formula & symmetry & case & method & remark & result \\
\hline
monoclinic Hf2ZrSn2S10 & No. 8 & neutral Zr on the Sn site (site 2 of 2), 30-atom cell, from the pure elements & r2SCAN+rVV10 & doubtful: it includes the strain energy of another functional's geometry & defect formation energy -3.9 eV \\
rhombohedral Sr3MgAl8 & No. 160 & substitutional Sn on the Al site (site 2 of 4), 1 in 32 & HSE06 & - & substitution energy -0.4 eV \\